compound  symmetry  theory  formation energy [eV/atom]
Sc2GaN3  P-3m1  PET-OMat-S (machine-learned potential)  -1.30